AlB<sub>3</sub>N<sub>3</sub>P (R3m)
functional: MACE-MPA-0 (machine-learned potential)
formation energy from the elements: -0.60 eV/atom